formula & symmetry & case & method & remark & result \\
\hline
monoclinic hafnia & P21/c & As_{O}, charge 0, spin 1/2, on the O site with 3 Hf at a mean 2.08 Å, about C1 symmetry, nucleus: Hf with 6 O at 2.06 to 2.28 Å and 1 As at 2.50 Å, 2.5 Å from the atom with the most spin & PBEsol on HSE06 geometries & this charge is never the stable one; the isotropic part lacks core polarization & Hf-177 isotropic HFCC 81.9 MHz; ¹⁷⁷Hf anisotropic hyperfine parameter b (A∥ = a + 2b) 8.27 MHz \\
bare amorphous InGaZnO4 & - & reacted AlMe3 (split into C2H6Al (on O and Zn) and CH3 (on In)), coverage 0.86 per nm² & r2SCAN on r2SCAN+rVV10 geometries & one small patch, and a learned potential made the glass; other products may be lower & adsorption-induced vacuum level shift ΔE_vac (relative to the surface without adsorbate) -0.63 eV \\
multilayer MoS2 (layers: 5, stacking: AbA BcB AbA CaC AbA) & - & sites labeled bottom to top, uppercase for anions and lowercase for cations & rev-vdW-DF2 & not checked against measurements & valence band edge E_v relative to the vacuum above the top surface -5.512 eV; conduction band edge E_c relative to the vacuum level on the upper side -4.582 eV \\
GeS2 glass & - & reaction Ge-S + HF → Ge-F + H-S of one molecule with one Ge-S bond, one site picked for a low-lying product, d(Ge–S) = 2.14 Å, ∠Ge–S–Ge = 100°, attacked Ge bound to 3 S, leaving S to 2 Ge & r2SCAN on r2SCAN+rVV10 geometries & the same calculation in r2SCAN+rVV10 missed its lab check on reaction energies; a learned potential made the glass; the molecule splits at another bond first; the attacked bond doesn't fully break & energy of the product minus that of the free molecule plus the empty glass -0.71 eV \\
cobalt monosilicide & P213 & Si_{Co} & PBEsol + defect scattering theory & not checked against measurements; only the initial slope, as a whole at.% may add far less; may not be converged with the cell's size & residual resistivity per atomic percent in the dilute limit 2280 μΩ cm per at.% \\
reaction CHC* → CH* + C* on Ru(0001) precovered with 3.9 CN per nm² & - & slab area 1.02 × 10⁻¹⁴ cm² per cell & r2SCAN+rVV10//rev-vdW-DF2 & not checked against measurements & surface reaction energy ΔE, each adsorbate in its own cell -0.20 eV \\
reaction RhCp(CO)2(g) + 19/4 H2O2(g) → Rh(s) + 3/4 CpH(g) + 13/4 CO2(g) + 5 H2O(g) & - & - & RPBE//rev-vdW-DF2 & this method missed its lab check, putting depositions too far uphill & electronic energy of reaction -15.74 eV; Gibbs free energy of reaction at 200 °C and 1 bar partial pressure of each gas -17.72 eV; Gibbs free energy of reaction at 300 °C and 1 bar partial pressure of each gas -18.12 eV; Gibbs free energy of reaction at 400 °C and 1 bar partial pressure of each gas -18.50 eV \\
SiCl3* → SiCl2* + Cl* on Mo(110) & - & - & RPBE//rev-vdW-DF2 & not checked against measurements & surface reaction energy ΔE, each adsorbate in its own cell -0.64 eV \\
densified vitreous SiO2 & - & reaction Si-O + HF → Si-F + H-O of one molecule with one Si-O bond, average of 3 typical bonds & PBE0-D3(BJ) on r2SCAN+rVV10 geometries & the same calculation in r2SCAN+rVV10 missed its lab check on reaction energies; the glass is a bond-switching model; at some sites the attacked bond doesn't fully break & energy of the product minus that of the free molecule plus the empty glass 0.59 eV \\
tungsten & Im-3m & Cl_{i}, energetically preferred site, Cl with 4 neighboring W, referenced to Cl2 gas & RPBE on rescaled r2SCAN geometries & not checked against measurements & dissolution energy neglecting zero-point vibrations 8.31 eV; energy of dissolution (r2SCAN ZPVE included) 8.38 eV \\
amorphous Ga-Zn-O with Ga:Zn = 2:1 & - & O atom (neighbours Ga at 1.81 Å (which has 4 O), Ga at 1.84 Å (4 O), Zn at 2.04 Å (4 O)), quenched, defect-free, sample ID 1 & LAK ΔSCF on r2SCAN geometries & not checked against measurements; a learned potential made the glass & O 1s core-level binding energy shift relative to the O average in the defect-free film 0.11 eV \\
trigonal yttrium oxyfluoride & - & Mo_{Y}, at the chemical-potential limit giving the lowest formation energy, Δμ(Mo) = -0.47 eV, Δμ(Y) = -5.5 eV (elemental references) & r2SCAN with HSE06 band edges & the defect may not keep this charge in a larger cell; an unsure finite-size correction; not checked against measurements & formation energy in the -4 charge state with the Fermi level at the valence band maximum 26.25 eV; formation energy in the -5 charge state with the Fermi level at the valence band maximum 33.02 eV \\